[r²SCAN] amorphous InGaZnO4, Ga atom (with a share of the trapped electrons; neighbours O at 1.92, 1.97 and 1.98 Å; nearest metal Ga at 2.60 Å; 2.16 Å from the defect) at an O vacancy holding one H (charge -1; as H on metal; the missing O was bonded to 1 In, 1 Ga and 1 Zn; nearest metals Zn at 2.0 Å, In at 2.1 Å, Ga at 2.2 Å, Ga at 2.6 Å and Ga at 2.9 Å) (remark: a learned potential made the glass; it may ionize in a larger cell; metals trap two of the electrons, and in HSE06 such forms are almost never as stable as charge +1): gain of s electrons in the atom's sphere (relative to the same atom without the defect) = 0.16